Calculated properties

| formula | system | theory | remark | thermodynamic threshold (T = 0 K) [eV] |
|---|---|---|---|---|
| dissociative electron capture by gaseous SiHF2I to give SiHFI⁻ and atomic fluorine | - | PBE0-D3(BJ)//ωB97X-D3(BJ) | not checked against measurements | 4.13 |
| the gas-phase dissociative ionization e⁻ + CoF → Co + F⁺ + 2 e⁻ | - | B2GP-PLYP-D3(BJ)//ωB97X-D3(BJ) | not checked against measurements; a ground state's spin is unsure | 21.64 |
| process BCl(g) + e⁻ → B(g) + Cl⁺(g) + 2e⁻ | - | PBE0-D3(BJ)//ωB97X-D3(BJ) | not checked against measurements | 18.22 |
| gas-phase ion-pair formation e⁻ + SnMe3(CH2tBu) → SnMe2(CH2tBu)⁺ + CH3⁻ + e⁻ | - | PBE0-D3(BJ)//ωB97X-D3(BJ) | not checked against measurements | 8.95 |
| dissociative electron capture by gaseous RuH2(CO)2 to give RuH(CO)2⁻ and atomic hydrogen | - | B2GP-PLYP-D3(BJ)//ωB97X-D3(BJ) | not checked against measurements | 0.73 |
| gas-phase dissociative electron attachment e⁻ + Zr(MeCp)2Me → Zr(MeCp)Me + MeCp⁻ | - | ωB97M-V//ωB97X-D3(BJ) | not checked against measurements | 3.16 |
| ionizing collision of an electron with a free SO2 molecule producing SO + O⁺ + 2e | - | PBE0-D3(BJ)//ωB97X-D3(BJ) | not checked against measurements | 19.14 |
| dissociative electron attachment to gas-phase CH2SiH3 yielding H⁻ and SiH3CH | parent molecule: silylmethyl radical | CCSD(T)//ωB97X-D3(BJ) | not checked against measurements | 3.67 |
| the gas-phase dissociative electron attachment e⁻ + GeI2 → GeI⁻ + I | - | ωB97M-V//ωB97X-D3(BJ) | not checked against measurements | 1.10 |
| ionizing collision of an electron with a free IrCl3(NH2) molecule producing IrCl2(NH2) + Cl⁺ + 2e | - | ωB97M-V//ωB97X-D3(BJ) | not checked against measurements | 15.32 |
| the gas-phase ion-pair formation e⁻ + Sn(CH2Ph)Cl3 → SnCl3⁻ + CH2Ph⁺ + e⁻ | - | ωB97M-V//ωB97X-D3(BJ) | not checked against measurements | 5.50 |
| gas-phase ion-pair formation e⁻ + Ru(allyl)I(CO)3 → Ru(allyl)(CO)3⁺ + I⁻ + e⁻ | - | B2GP-PLYP-D3(BJ)//ωB97X-D3(BJ) | not checked against measurements | 6.49 |